Simulation summary

crystal; system; functional; remark; result
gaseous Si(nPr)Cl2; name: dichloro(propyl)silicon; ωB97M-V//ωB97X-D3(BJ); not checked against measurements; "vertical ionization energy 8.10 eV; AIE 6.87 eV; vertical electron affinity 1.36 eV; first VDE of the corresponding monoanion 2.98 eV"
gaseous Ta(NEtMe); name: (ethylmethylamido)tantalum; PBE0-D3(BJ)//ωB97X-D3(BJ); "not checked against measurements; not a one-electron transition, so may not be a spectrum's first strong band"; vertical ionization energy 6.37 eV
gaseous RuF(CO)3; name: tricarbonylfluororuthenium; PBE0-D3(BJ)//ωB97X-D3(BJ); not checked against measurements; "vertical ionization energy 9.26 eV; AIE 8.09 eV; vertical electron affinity 2.25 eV; electron affinity E(optimized neutral) − E(optimized anion) 2.66 eV; first VDE of the corresponding monoanion 3.50 eV"
gaseous Mo(C2H4)(CO)3; name: tricarbonyl(ethylene)molybdenum; PBE0-D3(BJ)//ωB97X-D3(BJ); not checked against measurements; "vertical ionization energy 7.84 eV; AIE 7.61 eV; vertical electron affinity 1.33 eV; electron affinity E(optimized neutral) − E(optimized anion) 1.61 eV; first VDE of the corresponding monoanion 1.95 eV"